- PdTa$_2$S$_5$Se, free-standing 2D crystal, uniaxial strain of +3% parallel to the shortest primitive vector, no Poisson relaxation: PBEsol mean density of states in a window of roughly ±0.2 eV centred on E$_F$ 0.159 states/eV per atom, strain energy 9.141 meV per atom, in-plane uniaxial stress (+ tensile, − compressive) 2.889 N/m
- B2 PdMn (Pm$\bar{3}$m): LDA (VWN) (remark: not the ground state) mean density of states in a window of roughly ±0.2 eV centred on E$_F$ 0.591 states/eV per atom, mean Fermi speed 5.762 10⁵ m/s, spin polarisation near the Fermi level -42.51 %, maximum site-projected spin moment 3.966 μB; vs measured: PdMn (P4/mmm): ordered moment 4.4 μB (for Mn, neutron diffraction)